{"formula": "amorphous SiO2 with 4.1 OH per nm²", "case": "band of the symmetric C-H stretch of CH2 bonded to C and N (the higher in wavenumber of 2 such; one mode per cell) at the reacting site before the step (O)2Hf(NEtMe)2* + H2O → (O)2Hf(NEtMe)(OH)* + HNEtMe (earlier: Hf(NEtMe)4 binds at O-H and loses NEtMe as HNEtMe, then the grafted group loses NEtMe as HNEtMe to another O-H), 1.5 nm² cell", "xc": "PBEsol", "remark": "not checked against measurements; one small patch, and a learned potential made the glass; rough, from few k-points", "in-plane IR intensity per cell (x + y) [km/mol]": 42}